Computed values

BaCu2SnS4 in P3121; r2SCAN's bands fitted to HSE06's (with spin-orbit coupling); band gap used in the calculation (HSE06 with spin-orbit coupling) 1.64 eV
Th2N3H in P3m1; HSE06 hybrid DFT; calculated band gap Eg 2.5 eV
CClF₃ in #36; BSE on r2SCAN; X-ray linear dichroism (XLD) at the carbon K edge 21.10 Mb; redshift of the first carbon K-edge peak from the conduction band onset by the Bethe-Salpeter equation 7.2 eV
BiGaO3 in R3c; r2SCANh; optical permittivity ε_opt 5.21; lowest Γ-point optical vibrational wavenumber 79 1/cm; highest Γ-point phonon frequency including LO–TO splitting 711 1/cm
CaMg₁₄FeO₁₆ in #47; r2SCAN+U; bulk modulus 161 GPa
Mg₂GeSiN₄ in #7; HSE06 hybrid DFT; calculated Eg (direct) 5.12 eV; calculated band gap including spin-orbit coupling 4.93 eV
Cd(C₆H₆PO₂)Cl·H₂O in #15; DD-r2SCANH with spin-orbit coupling; DD-r²SCANH direct–fundamental gap difference Eg,dir − Eg 0.14 eV
Mg₃MoO₆ in #146; r2SCAN+rVV10; E_f -2.7 eV per atom
LiCdBO₃ in #2; r2SCAN meta-GGA; elastic shear modulus 35 GPa; Young's modulus 92 GPa
Sr₂IrGa in #160; r2SCAN meta-GGA; root-mean-square Fermi speed ⟨v_F²⟩^(1/2) 4.87 10⁵ m/s; plasma frequency along the a axis 3.60 eV; Drude plasma frequency for E ∥ b 3.60 eV; unscreened plasma frequency along c 2.72 eV
HfTaRe₂ in #225; r2SCAN meta-GGA; mass density 18.18 g/cm3; energy relative to competing phases 7 meV per atom; cohesion energy 7.79 eV per atom; N(EF) 0.54 per eV per atom
Sr₄Mn₃O₁₀ in #64; r2SCAN+U; mass density 5.24 g/cm3; energy relative to competing phases 4 meV per atom
SrZn₂O₃ in #36; PBE0; optical permittivity ε_opt 3.44; lowest Γ-point optical vibrational wavenumber 86 1/cm; highest Γ-point phonon frequency including LO–TO splitting 582 1/cm
LaBO₃ in #62; DD-RSH-CAM with spin-orbit coupling; calculated band gap Eg 8.4 eV
B19 MgCd; r2SCAN+rVV10; mass density 5.54 g/cm3; energy relative to competing phases -20 meV per atom; cohesion energy 1.67 eV per atom; N(EF) 0.26 per eV per atom
Ca₆HfO₈ in #225; HSE06 hybrid DFT; highest Γ-point phonon frequency without LO–TO splitting (HSE06) 625 1/cm; maximum IR mode intensity calculated with HSE06 5826 km/mol per formula unit; summed intensity of all IR-active modes per unit volume with the HSE06 hybrid functional 47.61 km/mol per Å³; relative contribution of the most intense peak to the total infrared intensity at the HSE06 level 56 %; position of the strongest IR peak (HSE06) 284 1/cm
ZrAs in Fm-3m; isotropic Eliashberg theory in r2SCAN; Tc (isotropic Migdal–Eliashberg) 7.1 K
Sc₆ZnTe₂ in #189, gap: HSE06, wavelength: 248, period: 100, width: 30, height: 150; an index that was given by hand (remark: with an index that was given by hand); wire grid polarizer contrast ratio at 248 nm 17.7 dB; wire-grid transmission for the passed polarisation at 248 nm 41 %; 248 nm refractive index (RI) of the film 1.36; 248 nm k value of the film 1.83
KTiPSe₅ in #12, (001) face; r2SCAN+rVV10; E_vac − E_VBM 5.8 eV
CdGeP₂ chalcopyrite; phonons at Γ and the response to a field (r2SCAN+rVV10); DC dielectric constant specified in the AMSET settings 13.0; polar phonon effective energy ħω_eff 39 meV
LaCdTl in P63/mmc; r2SCAN meta-GGA; maximum local magnetic moment 0.14 μB; saturation magnetisation μ_0M_s 0.04 T; unsigned degree of spin polarisation at EF 22 %; energetic preference for ferromagnetism over the lowest-lying alternative ordering 13 meV per magnetic atom
InTa₃N₄ in #221; r2SCAN meta-GGA; E_f -0.5 eV per atom
Sn3WO6 in R-3; HSE06 hybrid DFT; calculated Eg (direct) 1.65 eV; calculated band gap including spin-orbit coupling 1.15 eV; mass density 7.06 g/cm3; energy relative to competing phases 141 meV per atom
Nd₂Cu₂Cd in #65, wavelength: 633, thickness: 10; PBEsol, from the optical spectrum; conduction-electron plasma energy 3.76 eV